Computed values

crystal  space group  theory  enthalpy of formation [eV/atom]  measured
Rb4CeDy3S8  R-3m  r2SCAN+rVV10  -2.16  -
La6ZnBi2  P-62m  r2SCAN+rVV10  -0.68  -
NiSnF4  C2  r2SCAN+U+rVV10  -2.31  -
NbMnCoGa  I-4m2, no. 119  r²SCAN  -0.15  -
Mg₈Pd  I4/mmm, no. 139  r²SCAN  -0.14  -
YPd₃Pt₂  R-3m, no. 166  r²SCAN  -0.62  -
NiAl₂O₄  Cm, no. 8  r2SCAN+U  -2.76  NiAl2O4 (cubic, Fd-3m): formation enthalpy -1939 kJ/mol, or -2.871 eV/atom (298 K)
Na₂Rh₂GeS₆  C2/m, no. 12  r²SCAN  -0.84  -
MgZnAl  Imma, no. 74  r²SCAN  -0.06  -
Ca₄Ga₂Sn₅  P2/m, no. 10  r²SCAN  -0.49  -
Zr₈C₄ON₃  R-3m, no. 166  r²SCAN  -1.64  -
Ni₁₀Ga₃Al₃  Pm, no. 6  r²SCAN  -0.47  -